Q: What does PBEsol give for SnSiO4 [Pmmm]?
A: The softest optical mode frequency at q = 0 (negative if unstable) is -207.2 cm^-1.

Q: What does r2SCAN+D3(BJ)-ATM give for RbCdInI6 [P312]?
A: The softest optical mode frequency at q = 0 (negative if unstable) is 27.70 cm^-1, the average high-frequency dielectric constant is 3.816 and the directionally averaged long-wavelength refractive index is 1.954.